DFT results

| Compound | Case | Functional | Remark | Result |
|---|---|---|---|---|
| Al at the Σ9 (114)[1-10] symmetric tilt grain boundary in bcc Mo | one solute atom per 0.84 nm² | PBEsol | only its sign in r2SCAN was checked against measurements | Rice-Wang change in the work of separation per solute atom (negative if embrittling) (solute at its most stable site on either fracture surface) -0.84 eV |
| fcc Cu symmetric tilt Σ5 (210)/[001] GB with Ge solute | one solute per 0.86 nm² of boundary area | PBEsol | only its sign in r2SCAN was checked against measurements | Rice-Wang change in the work of separation per solute atom (negative if embrittling) (solute left where the cleavage finds it) -0.47 eV |